Simulation summary

## NiAs-type PtBi in P63/mmc, (11-20) surface, 6.5 Å film
PBEsol results
work function: 4.6 eV